Calculated properties

With r²SCAN+rVV10, we obtain for the (0001) facet of Co₃Ir [P6₃/mmc, #194] (8.2 Å film) (remark: doubtful: it includes the strain energy of another functional's geometry) an E_surf of 2.5 J/m2.